Simulation summary

Compound  Case  Method  Remark  Initial-state ΔBE(O 1s) vs. the O mean in the defect-free film [eV]  Initial-state oxygen 1s core-electron binding energy minus that of the same atom without the defect [eV]
low-density a-InGaZnO4 model with ρ = 5.24 g·cm⁻³  O atom (bonded to 1 In, 1 Ga and 2 Zn; 3.11 Å from the defect) at an O vacancy holding one H (charge -1; as H on metal; the missing O was bonded to 2 In and 1 Zn; nearest metals In at 1.5 Å, In at 1.8 Å, Zn at 2.1 Å, Ga at 3.3 Å and Zn at 3.5 Å)  r²SCAN  not checked against measurements; a learned potential made the glass; it may ionize in a larger cell; metals trap two of the electrons, and in HSE06 such forms are almost never as stable as charge +1; without the cell's charged background, about 0.2 eV higher per unit of positive charge; with the core hole its sign may differ  -0.08  0.19
a-InGaZnO (In:Ga:Zn = 10:1:1)  O atom (bonded to 3 In; to 4 In without the defect; 3.47 Å from the defect) at an O vacancy holding two H (charge +2; as one H on metal and a hydroxyl; the missing O was bonded to 2 In and 1 Ga; nearest metals Ga at 1.8 Å, In at 2.0 Å, In at 2.3 Å, In at 3.2 Å and In at 3.5 Å)  r²SCAN  not checked against measurements; a learned potential made the glass; without the cell's charged background, about 0.2 eV higher per unit of positive charge; with the core hole its sign may differ  0.04  0.00